First-principles data

We ran N12 on the (010) VW<sub>4</sub>Si<sub>10</sub> surface [No. 69] (7.8 Å thick) and found that its density of states within about 0.2 eV of the Fermi level is 0.661 states/eV per atom.

When the (001) Rb surface [No. 139] (21.3 Å thick) is calculated with MS1, the density of states within about 0.2 eV of the Fermi level is 0.955 states/eV per atom.

When HfTiNi<sub>2</sub> [No. 11] is calculated with HISS, the density of states within about 0.2 eV of the Fermi level is 0.410 states/eV per atom.

When the (010) Zr<sub>3</sub>MoC<sub>2</sub>N<sub>2</sub> surface [No. 8] (4.8 Å thick) is calculated with DFT-PBEsol, the density of states within about 0.2 eV of the Fermi level is 0.444 states/eV per atom.

We ran DFT-r2SCAN on the (10-11) Mo<sub>2</sub>Al surface [No. 164] (8.8 Å thick) and found that its density of states within about 0.2 eV of the Fermi level is 0.631 states/eV per atom.

We ran PBEsol+SOC on Ta2CrS6 [C2/m] and found that its density of states within about 0.2 eV of the Fermi level is 0.315 states/eV per atom, its largest spin moment on one atom is 2.441 μB and its largest orbital moment on one atom, in size is 0.017 μB.

When the (001) Pd<sub>8</sub>AgZn<sub>2</sub> surface [No. 71] (11.9 Å thick) is calculated with DFT-HSE06, the density of states within about 0.2 eV of the Fermi level is 0.408 states/eV per atom.

We ran DFT (LDA) on Ni<sub>2</sub>CuSn<sub>4</sub> [No. 166] and found that its density of states within about 0.2 eV of the Fermi level is 0.367 states/eV per atom.

We ran HISS+SOC on the (010) Zr<sub>2</sub>PtGe surface [No. 11] (5.9 Å thick) and found that its density of states within about 0.2 eV of the Fermi level is 0.542 states/eV per atom.

We ran DFT (LDA) on the (11-20) LaZnSi surface [No. 194] (8.3 Å thick) and found that its density of states within about 0.2 eV of the Fermi level is 0.743 states/eV per atom.

We ran DFT-HSE06 on the (110) surface of HfTi2AlN [Cmcm] (8.9 Å film) and found that its density of states within about 0.2 eV of the Fermi level is 0.540 states/eV per atom.

When the (100) BaMgIn<sub>3</sub> surface [No. 119] (7.2 Å thick) is calculated with vdW-DF-C09, the density of states within about 0.2 eV of the Fermi level is 0.813 states/eV per atom.